DFT results

| compound | space group | case | theory | remark | result |
|---|---|---|---|---|---|
| BaInNi(100) surface | C2/m, #12 | top layer In, then Ba | r2SCAN | - | In surface-atom displacement along the outward normal, referenced to the slab center -0.11 Å |
| MoSeS | P-3m1 | S vacancy | r2SCAN+rVV10 with HSE06 band edges | - | no-phonon line energy for hole trapping by the defect in charge state -1 0.94 eV; relaxation energy E_rel (hole capture, initial charge -1) 0.06 eV; peak photon energy emitted if hole capture by the -1 charge state is radiative 0.88 eV; full width at half maximum of the emission band at 300 K for hole capture at charge -1 0.13 eV |
| orthorhombic BeN2Si | - | Si interstitial, in the growth that favours it most | r2SCAN with HSE06 band edges | further charges may be stable | formation energy E_f of the defect with charge -2 for a Fermi level at the top of the valence band 22.65 eV |
| CuLaSe2 | P21/c, #14 | La antisite on the Cu site | r2SCAN with HSE06 band edges | - | number of unpaired electrons (q = +2) 0.00; number of unpaired electrons (q = +1) 1 |
| CuHg2BS4 | I-4 | (102) surface, ending in S over CuHg2BS, from the bulk band edges | r2SCAN | - | CBM depth below vacuum 4.99 eV |
| Au2BaS4Sn | C2221, #20 | Ba vacancy defect | r2SCAN+rVV10 with HSE06 band edges | - | trap level Et − Ev (0/-) 0.05 eV; trap depth Ec − Et (0/-) 1.43 eV; trap level Et − Ev (-/2-) 0.20 eV; trap depth Ec − Et (-/2-) 1.28 eV |
| GaN | - | Ge–S defect pair (Ge_{Ga}–S_{N}) | HSE06 | shallow levels aren't counted | only stable charge state 2 e |
| CeMnSi2(010) surface | Cmcm, #63 | top layer Si, then Ce | r2SCAN | - | average surface stress (fxx + fyy)/2 (positive in tension) 1.7 N/m |
| AsCuGa2Se2(116) surface | I-4m2, #119 | top layer AsCuGa2Se2, then AsCuGa2Se2, from the bulk band edges | HSE06 | - | CBM depth below vacuum 4.45 eV |
| (H3O)Al(H5O2)F5·2H2O(010) surface | Pc, #7 | top layer AlF4, then 6 H, from the bulk band edges | HSE06 | - | ionisation energy 9.78 eV |
| TiMo2AlC2 | P63/mmc | (0001) surface, ending in Al over Mo | r2SCAN | - | WF 4.33 eV |
| cubic double perovskite MgO6Pb2W(110) surface | - | top layer 2 O, then Pb2MgWO2, from the bulk band edges | r2SCAN | - | ionisation energy 6.62 eV |
| rhombohedral GeTe | - | S incorporated on the Te sublattice, in the growth that favours it most | r2SCAN+rVV10 with HSE06 band edges | - | formation energy with the Fermi level at midgap 0.34 eV |
| AcSF | P4/nmm | Ce on Ac's site, in the growth that favours it most | r2SCAN with HSE06 band edges | - | formation energy with the Fermi level at midgap 0.13 eV |
| Ba3MnO9Sb2(021) surface | C2/c, #15 | top layer BaO, then a half-occupied layer of Mn and Ba2O6, from the bulk band edges | r2SCAN+U | - | ionisation energy 3.37 eV |
| La2AgSn2 | C2/m | (20-1) surface, ending in La over Sn, La and Sn | r2SCAN | - | average surface stress (fxx + fyy)/2 (positive in tension) 0.4 N/m |